PET-OMat-S (machine-learned potential) run on MoPt3 (Pmmn, no. 59), +1.6% biaxial strain parallel to (100) (remark: without LO-TO splitting) finished: top optical phonon = 187 cm⁻¹
GGA-PBEsol run on ordered YW0.5Mo0.5 (P4mm, no. 99) finished: lowest optical phonon at the zone centre (negative if imaginary) = 75.92 cm⁻¹, resistivity from phonons at 300 K (in the basal plane) = 25.41 μΩ cm, resistivity from phonons at 300 K (along c) = 45.18 μΩ cm, electron-phonon coupling constant λ = 0.448, electrons' mean free path at 300 K = 4.392 nm
PET-OMat-S (machine-learned potential) run on Ni5Pt (P-6m2, no. 187), -0.75% biaxial strain parallel to (0001) (remark: without LO-TO splitting) finished: top optical phonon = 283 cm⁻¹
r²SCAN run on As2Bi6La3Sb (C2/m, no. 12) finished: density of states within about 0.4 eV of the Fermi level = 0.545 states/eV per atom
r²SCAN run on Al3InP3Sb (Pmm2, no. 25), (001) plane strained biaxially by +3%, remaining dimensions unchanged finished: theoretical smallest direct gap = 1.272 eV
r²SCAN run on Ge3PbTi8 (Imm2, no. 44), under an applied pressure of 7.5 GPa finished: density of states within about 0.4 eV of the Fermi level = 0.676 states/eV per atom
r²SCAN run on CaS3 (Aea2, no. 41) finished: lattice constant a = 6.722 Å, lattice constant b = 7.790 Å, lattice constant c = 6.842 Å, density = 2.526 g/cm³, mean distance to the nearest neighbour = 2.275 Å, shortest distance from S to its first shell of neighbours = 2.072 Å
r²SCAN run on AlGaSc (Cmcm, no. 63), in the ScAlSi lattice finished: density of states within about 0.2 eV of the Fermi level = 0.469 states/eV per atom, Drude plasma energy (mean over directions) = 4.354 eV, resistivity times mean free path, ρλ (mean over directions) = 14.29 10⁻¹⁶ Ω m²